DFT results

[DFT (r2SCAN)] tetragonal Eu₂Pd₄As₃ (space group I4̄m2) (remark: the magnetic order is undecided): net magnetic moment = 1.50 μB/atom